DFT results

formula	symmetry	case	measured	functional	result
La2NTeF	Cmme	-	-	r2SCANh	heat of formation -2.70 eV atom⁻¹
CMg2Ti2	#164	-	-	r2SCAN	density ρ 3.11 g cm⁻³; energy relative to the most stable decomposition products -4 meV/atom; cohesive energy 4.53 eV atom⁻¹; N(EF) 0.46 per eV per atom
thoreaulite (O6SnTa2)	-	-	-	r2SCAN	density ρ 8.20 g cm⁻³; energy relative to the most stable decomposition products -28 meV/atom; cohesive energy 6.77 eV atom⁻¹
Co6PdPt	#225	-	-	r2SCAN	volume per atom 12.1 A^3/atom
AgBr2FeO	#11	-	-	r2SCAN+U+rVV10	heat of formation -0.87 eV atom⁻¹
Cs2H6NaY	#225	-	-	HSE06	calculated minimum direct band gap 4.00 eV
dicesium oxide (Cs2O)	#227	-	Cs2O (hexagonal, R-3m): formation enthalpy = -1.195 eV/atom (298 K)	r2SCAN+rVV10	heat of formation -1.19 eV atom⁻¹
malayaite (CaO5SiSn)	-	-	density = 4.3 g/cm³ (malayaite)	r2SCAN	density ρ 4.52 g cm⁻³; energy relative to the most stable decomposition products -3 meV/atom; cohesive energy 5.78 eV atom⁻¹
Na2O5Zn4	#12	ion: Na, by: vacancy	-	the learned potential PET-MAD (on structures that it relaxed and DFT didn't)	MLIP energy barrier for sodium migration via the vacancy mechanism 0.78 eV
Hf4N5U	#87	-	-	r2SCAN	heat of formation -1.79 eV atom⁻¹
SrHfF6	Cmme	-	-	PBE	density ρ 5.56 g cm⁻³; energy relative to the most stable decomposition products 19 meV/atom; cohesive energy 5.72 eV atom⁻¹
CrNiB	Pnma	-	-	r2SCAN	total magnetic moment per atom 0.00 Bohr magnetons per atom